First-principles data

α-cristobalite SiO$_2$(101) surface with 4.9 single silanol groups per nm², band of the symmetric Hf-O stretch of O bonded to C and Hf (mixed with the O-C stretch of CH3 bonded to O; one mode per cell) at the reacting site after the step O-Hf(OMe)3* + H2S → O-Hf(OMe)2(SH)* + MeOH (earlier: Hf(OMe)4 monomer binds at O-H and loses OMe as MeOH), lateral cell size 1.6 nm² | GGA-PBEsol (remark: not checked against measurements; the product may have lower forms; less sure, as it couples to atoms that were held) | IR intensity per cell from the dynamic dipole normal to the surface: 0.8 km/mol